formula & symmetry & case & functional & calculated band gap [eV] \\
\hline
Hf4Fe & I4/m & (100) surface, 3.8 Å film & HISS & 0.00 \\
Sc₄AuSe₃ & P2/c, monoclinic & - & HSE & 0.00 \\